Calculated properties

- MoWS2Te2 in Pm, no. 6, sheet, 2-layer slab: rev-vdW-DF2 absorptance of the freestanding film at 589 nm 20.80 %, absorptance of the freestanding film at 193 nm 19.91 %
- ScTaO4 in P2/m, sheet, 2 layers: HSE06+D3(BJ) absorptance of the freestanding film at 589 nm 0.000 %, absorptance of the freestanding film at 193 nm 18.41 %
- SiN2 in Pa-3, (001) surface, 11.1 Å film: HSE06 absorptance of the freestanding film at 589 nm 0.000 %, absorptance of the freestanding film at 193 nm 2.440 %
- HfZn2O4 in Pbam, no. 55, (010) face, 4.8 Å thick film: r2SCAN absorptance of the freestanding film at 589 nm 0.000 %, absorptance of the freestanding film at 193 nm 7.635 %